amorphous InGaZnO4 with a low mass density of 5.53 g cm⁻³, O atom (bonded to 3 In and 1 Zn; 2.69 Å from the defect) at an O vacancy holding two H (charge 0; as two H on metals; the missing O was bonded to 3 In and 1 Ga; nearest metals Ga at 1.9 Å, In at 2.3 Å, In at 2.4 Å, In at 2.8 Å and In at 3.6 Å)
functional: LAK on r²SCAN geometries
remark: such values missed their lab check; a learned potential made the glass; includes a lasting rearrangement of the glass
oxygen-17 quadrupolar coupling C_Q: 2.91 MHz

amorphous In-Ga-Zn oxide (In:Ga:Zn = 5:1:3), O atom (bonded to 2 In, 1 Ga and 1 Zn; 3.74 Å from the defect) at an O vacancy holding one H (charge +1; as H on metal; the missing O was bonded to 3 In and 1 Zn; nearest metals Zn at 1.8 Å, In at 2.2 Å, In at 2.3 Å, In at 2.5 Å and In at 3.6 Å)
functional: DFT (r2SCAN)
remark: such values missed their lab check; a learned potential made the glass
oxygen-17 quadrupolar coupling C_Q: -1.39 MHz
EFG asymmetry parameter η: 0.85

amorphous indium-zinc oxide (1:1 In:Zn), O atom (bonded to 2 In and 1 Zn; 2.86 Å from the defect) at an O vacancy (charge +2; the missing O was bonded to 4 In; nearest metals In at 2.1 Å, In at 2.3 Å, In at 2.6 Å, In at 2.7 Å and Zn at 3.0 Å)
functional: DFT (r2SCAN)
remark: such values missed their lab check; a learned potential made the glass; includes a lasting rearrangement of the glass
oxygen-17 quadrupolar coupling C_Q: 5.03 MHz
EFG asymmetry parameter η: 0.16

a-InGaZnO (In:Ga:Zn = 1:1:4), O atom (bonded to 2 In and 1 Zn at 1.95 to 2.10 Å), defect-free, melt-quenched sample 2
functional: r²SCAN with semicore states
remark: such values missed their lab check; a learned potential made the glass
oxygen-17 quadrupolar coupling C_Q: 4.01 MHz

a-InGaZnO (In:Ga:Zn = 1:1:2), O atom (bonded to 2 In and 2 Zn; 2.83 Å from the defect) at an O vacancy holding one H (charge -1; as H on metal; the missing O was bonded to 1 In, 1 Ga and 2 Zn; nearest metals Zn at 1.9 Å, Zn at 1.9 Å, In at 2.5 Å, Ga at 2.9 Å and In at 3.4 Å)
functional: HSE06 on r²SCAN geometries
remark: such values missed their lab check; a learned potential made the glass; it may ionize in a larger cell; metals trap two of the electrons, and in HSE06 such forms are almost never as stable as charge +1; includes a lasting rearrangement of the glass
oxygen-17 quadrupolar coupling C_Q: -1.71 MHz

amorphous In-Zn oxide (In:Zn = 1:3), O atom (bonded to 4 Zn at 1.94 to 2.15 Å), defect-free, quenched sample 2
functional: r²SCAN with semicore states
remark: such values missed their lab check; a learned potential made the glass
oxygen-17 quadrupolar coupling C_Q: -1.79 MHz

amorphous indium-zinc oxide (2:1 In:Zn), O atom (bonded to 3 In; 2.74 Å from the defect) at an O vacancy holding one H (charge +1; as H on metal; the missing O was bonded to 3 In; nearest metals In at 1.8 Å, In at 2.1 Å, In at 3.5 Å, In at 3.6 Å and In at 3.6 Å)
functional: LAK on r²SCAN geometries
remark: such values missed their lab check; a learned potential made the glass; includes a lasting rearrangement of the glass
oxygen-17 quadrupolar coupling C_Q: 4.89 MHz

a-InGaZnO (In:Ga:Zn = 2:1:2), O atom (bonded to 1 In and 3 Zn at 1.94 to 2.32 Å), defect-free, melt-quenched sample 3
functional: DFT (r2SCAN)
remark: such values missed their lab check; a learned potential made the glass
oxygen-17 quadrupolar coupling C_Q: -4.07 MHz
EFG asymmetry parameter η: 0.39

a-InGaZnO (In:Ga:Zn = 1:3:2), O atom (bonded to 2 Ga and 1 Zn; 2.57 Å from the defect) at an O vacancy (charge 0; the missing O was bonded to 3 Ga; nearest metals Ga at 1.4 Å, Ga at 1.7 Å, Ga at 2.1 Å, Ga at 3.5 Å and Ga at 3.5 Å)
functional: DFT (r2SCAN)
remark: such values missed their lab check; a learned potential made the glass
oxygen-17 quadrupolar coupling C_Q: 6.16 MHz
EFG asymmetry parameter η: 0.71

amorphous In-Ga-Zn oxide (In:Ga:Zn = 2:3:1), O atom (bonded to 1 In, 1 Ga and 2 Zn; 3.75 Å from the defect) at an O vacancy (charge +2; the missing O was bonded to 1 In, 2 Ga and 1 Zn; nearest metals Ga at 1.9 Å, Ga at 2.2 Å, Zn at 2.3 Å, In at 2.7 Å and Ga at 3.0 Å)
functional: LAK on r²SCAN geometries
remark: such values missed their lab check; a learned potential made the glass; the sign means little, as η is near 1
oxygen-17 quadrupolar coupling C_Q: 2.52 MHz

a-InGaZnO (In:Ga:Zn = 3:1:1), O atom (bonded to 1 In and 3 Zn; 3.70 Å from the defect) at an O vacancy holding two H (charge 0; as two H on metals; the missing O was bonded to 2 In and 2 Zn; nearest metals Zn at 1.9 Å, In at 2.2 Å, Zn at 2.5 Å, In at 2.5 Å and Zn at 3.0 Å)
functional: DFT (r2SCAN)
remark: such values missed their lab check; a learned potential made the glass
oxygen-17 quadrupolar coupling C_Q: 1.15 MHz
EFG asymmetry parameter η: 0.86

amorphous In-Zn oxide (In:Zn = 5:1), O atom (bonded to 3 In and 1 Zn at 1.91 to 2.23 Å), defect-free, quenched sample 2
functional: LAK on r²SCAN geometries
remark: such values missed their lab check; a learned potential made the glass
oxygen-17 quadrupolar coupling C_Q: -1.18 MHz

amorphous indium-gallium oxide (1:2 In:Ga), O atom (of a hydroxyl; neighbours In at 2.13 Å (which has 6 O), In at 2.17 Å (6 O); H at 0.980 Å; 0.98 Å from the defect) at interstitial H (charge +1; as a hydroxyl; nearest metals Ga at 2.4 Å, In at 2.5 Å, Ga at 2.6 Å, In at 2.7 Å and Ga at 2.8 Å)
functional: DFT (r2SCAN)
remark: such values missed their lab check; a learned potential made the glass; the sign means little, as η is near 1
oxygen-17 quadrupolar coupling C_Q: 6.25 MHz
EFG asymmetry parameter η: 0.79

a-InGaZnO (In:Ga:Zn = 1:2:1), O atom (bonded to 2 Ga and 1 Zn; 3.24 Å from the defect) at interstitial H (charge -1; as a hydroxyl; nearest metals Ga at 2.4 Å, In at 2.5 Å, Ga at 3.0 Å, In at 3.3 Å and Ga at 3.3 Å)
functional: HSE06 on r²SCAN geometries
remark: such values missed their lab check; a learned potential made the glass; metals trap two of the electrons, and in HSE06 such forms are almost never as stable as charge +1; includes a lasting rearrangement of the glass
oxygen-17 quadrupolar coupling C_Q: 5.26 MHz

a-InGaZnO (In:Ga:Zn = 1:3:6), O atom (bonded to 4 Zn; 3.35 Å from the defect) at an O vacancy (charge 0; the missing O was bonded to 1 Ga and 2 Zn; nearest metals Ga at 1.5 Å, Zn at 1.6 Å, Zn at 2.6 Å, Ga at 2.9 Å and Zn at 3.7 Å)
functional: LAK on r²SCAN geometries
remark: such values missed their lab check; a learned potential made the glass; includes a lasting rearrangement of the glass
oxygen-17 quadrupolar coupling C_Q: -2.72 MHz

amorphous In-Zn oxide (In:Zn = 1:5), O atom (bonded to 1 In and 3 Zn; 3.29 Å from the defect) at an O vacancy (charge 0; the missing O was bonded to 4 Zn; nearest metals Zn at 1.5 Å, Zn at 1.8 Å, Zn at 2.0 Å, Zn at 2.4 Å and Zn at 3.2 Å)
functional: LAK on r²SCAN geometries
remark: such values missed their lab check; a learned potential made the glass
oxygen-17 quadrupolar coupling C_Q: -2.75 MHz

a-InGaZnO (In:Ga:Zn = 2:1:1), O atom (of a hydroxyl; neighbours Zn at 2.01 Å (which has 4 O), In at 2.22 Å (6 O), In at 2.37 Å (7 O); H at 0.967 Å; 0.97 Å from the defect) at interstitial H (charge +1; as a hydroxyl; nearest metals Zn at 2.3 Å, In at 2.6 Å, In at 2.7 Å, In at 2.9 Å and In at 2.9 Å)
functional: LAK on r²SCAN geometries
remark: such values missed their lab check; a learned potential made the glass
oxygen-17 quadrupolar coupling C_Q: -7.32 MHz
EFG asymmetry parameter η: 0.33

amorphous indium-gallium oxide (3:1 In:Ga), O atom (bonded to 4 In; 3.72 Å from the defect) at an O vacancy (charge +2; the missing O was bonded to 3 In and 1 Ga; nearest metals In at 2.2 Å, Ga at 2.3 Å, In at 2.3 Å, In at 2.8 Å and Ga at 3.1 Å)
functional: DFT (r2SCAN)
remark: such values missed their lab check; a learned potential made the glass
oxygen-17 quadrupolar coupling C_Q: -1.98 MHz
EFG asymmetry parameter η: 0.55

a-InGaZnO (In:Ga:Zn = 3:1:2), O atom (bonded to 3 In and 1 Zn at 2.02 to 2.26 Å) (the 2nd highest in coupling of 3 such), defect-free, melt-quenched sample 4
functional: LAK on r²SCAN geometries
remark: such values missed their lab check; a learned potential made the glass
oxygen-17 quadrupolar coupling C_Q: 1.09 MHz

a-InGaZnO (In:Ga:Zn = 2:2:1), O atom (bonded to 3 In and 1 Ga; 3.41 Å from the defect) at interstitial H (charge -1; as H on metal; nearest metals Ga at 1.5 Å, Ga at 2.5 Å, In at 2.6 Å, In at 3.0 Å and In at 3.1 Å)
functional: HSE06 on r²SCAN geometries
remark: such values missed their lab check; a learned potential made the glass; usually not the lowest form at this charge; includes a lasting rearrangement of the glass
oxygen-17 quadrupolar coupling C_Q: 2.92 MHz

a-InGaZnO (In:Ga:Zn = 10:1:1), O atom (bonded to 2 In, 1 Ga and 1 Zn; 3.35 Å from the defect) at interstitial H (charge -1; as a hydroxyl; nearest metals In at 2.5 Å, In at 2.8 Å, In at 2.8 Å, Ga at 2.8 Å and Zn at 2.9 Å)
functional: DFT (r2SCAN)
remark: such values missed their lab check; a learned potential made the glass; it may ionize in a larger cell; metals trap two of the electrons, and in HSE06 such forms are almost never as stable as charge +1; includes a lasting rearrangement of the glass
oxygen-17 quadrupolar coupling C_Q: 1.99 MHz
EFG asymmetry parameter η: 0.44

a-InGaZnO (In:Ga:Zn = 1:4:1), O atom (bonded to 3 Ga; to 3 Ga and 1 Zn without the defect; 2.71 Å from the defect) at an O vacancy (charge +2; the missing O was bonded to 1 In and 2 Ga; nearest metals Ga at 2.6 Å, In at 2.7 Å, Ga at 3.1 Å, Ga at 3.3 Å and Zn at 3.4 Å)
functional: DFT (r2SCAN)
remark: such values missed their lab check; a learned potential made the glass; includes a lasting rearrangement of the glass
oxygen-17 quadrupolar coupling C_Q: 5.87 MHz
EFG asymmetry parameter η: 0.71

a-InGaZnO (In:Ga:Zn = 3:2:1), O atom (bonded to 3 In and 1 Ga at 1.92 to 2.44 Å), defect-free, melt-quenched sample 1
functional: r²SCAN with semicore states
remark: such values missed their lab check; a learned potential made the glass
oxygen-17 quadrupolar coupling C_Q: 3.17 MHz

amorphous indium-zinc oxide (1:2 In:Zn), O atom (bonded to 1 In and 3 Zn; 3.22 Å from the defect) at interstitial H (charge -1; as a hydroxyl; nearest metals Zn at 2.5 Å, Zn at 2.5 Å, In at 2.5 Å, Zn at 2.6 Å and Zn at 2.8 Å)
functional: HSE06 on r²SCAN geometries
remark: such values missed their lab check; a learned potential made the glass; metals trap two of the electrons, and in HSE06 such forms are almost never as stable as charge +1
oxygen-17 quadrupolar coupling C_Q: -1.76 MHz

amorphous Ga2O3, O atom (bonded to 3 Ga; 2.89 Å from the defect) at an O vacancy holding one H (charge -1; as H on metal; the missing O was bonded to 3 Ga; nearest metals Ga at 1.5 Å, Ga at 1.7 Å, Ga at 2.2 Å, Ga at 2.9 Å and Ga at 3.4 Å)
functional: DFT (r2SCAN)
remark: such values missed their lab check; a learned potential made the glass; metals trap two of the electrons, and in HSE06 such forms are almost never as stable as charge +1; includes a lasting rearrangement of the glass
oxygen-17 quadrupolar coupling C_Q: 4.83 MHz
EFG asymmetry parameter η: 0.64

amorphous In2O3, O atom (bonded to 4 In at 2.13 to 2.21 Å), defect-free, melt-quenched sample 2
functional: HSE06 on r²SCAN geometries
remark: such values missed their lab check; a learned potential made the glass; the sign means little, as η is near 1
oxygen-17 quadrupolar coupling C_Q: -2.24 MHz

amorphous indium-gallium oxide (1:1 In:Ga), O atom (bonded to 2 In and 1 Ga; 3.15 Å from the defect) at an O vacancy (charge +2; the missing O was bonded to 2 In and 1 Ga; nearest metals In at 2.1 Å, In at 2.4 Å, Ga at 2.6 Å, Ga at 3.6 Å and In at 3.7 Å)
functional: HSE06 on r²SCAN geometries
remark: such values missed their lab check; a learned potential made the glass; includes a lasting rearrangement of the glass
oxygen-17 quadrupolar coupling C_Q: 5.61 MHz

amorphous indium-gallium oxide (1:5 In:Ga), O atom (bonded to 2 In and 1 Ga; 3.36 Å from the defect) at interstitial H (charge -1; as a hydroxyl; nearest metals Ga at 2.5 Å, In at 2.5 Å, Ga at 2.5 Å, Ga at 2.8 Å and In at 2.9 Å)
functional: HSE06 on r²SCAN geometries
remark: such values missed their lab check; a learned potential made the glass; metals trap two of the electrons, and in HSE06 such forms are almost never as stable as charge +1
oxygen-17 quadrupolar coupling C_Q: 5.27 MHz

a-InGaZnO (In:Ga:Zn = 4:2:3), O atom (bonded to 1 In and 3 Zn; 3.25 Å from the defect) at interstitial H (charge -1; as a hydroxyl; nearest metals Zn at 2.4 Å, Ga at 2.5 Å, Zn at 3.0 Å, In at 3.2 Å and Ga at 3.3 Å)
functional: HSE06 on r²SCAN geometries
remark: such values missed their lab check; a learned potential made the glass; it may ionize in a larger cell; metals trap two of the electrons, and in HSE06 such forms are almost never as stable as charge +1; includes a lasting rearrangement of the glass; the sign means little, as η is near 1
oxygen-17 quadrupolar coupling C_Q: -1.78 MHz

amorphous gallium-zinc oxide (1:5 Ga:Zn), O atom (bonded to 1 Ga and 3 Zn; 3.40 Å from the defect) at interstitial H (charge +1; as a hydroxyl; nearest metals Zn at 2.4 Å, Zn at 2.4 Å, Zn at 2.6 Å, Zn at 2.8 Å and Zn at 2.8 Å)
functional: HSE06 on r²SCAN geometries
remark: such values missed their lab check; a learned potential made the glass; includes a lasting rearrangement of the glass
oxygen-17 quadrupolar coupling C_Q: 1.98 MHz